Computed values

## Rb3ScAl2Sb3H3 (space group R3, No. 146)
GAM results
mixing enthalpy with respect to P3m1 RbScSbH and P3m1 RbAlSbH: 17.72 meV/atom

## Rb3Sc2AlSb3H3 (space group R3, No. 146)
r²SCAN0 results
mixing enthalpy with respect to P3m1 RbScSbH and P3m1 RbAlSbH: 17.47 meV/atom